Crystal & Space group & Method & Result \\
\hline
Al1 Mg1 Pt2 (211) surface & Fm$\bar{3}$m, cubic & r²SCAN & work function 4.1 eV \\
Ca1 Sn1 Sr1 & Pnma, orthorhombic & HSE & calculated lowest direct bandgap 0.67 eV; crystal density 3.87 g/cc; decomposition energy ΔE$_d$ (compound minus competing phases) -35 meV atom⁻¹ \\